Simulation summary

B2 cobalt monoaluminide, +0.75% axial strain in the [110] direction
functional: SevenNet-l3i5 (machine-learned potential)
cell volume per atom: 11.7 Å^3/atom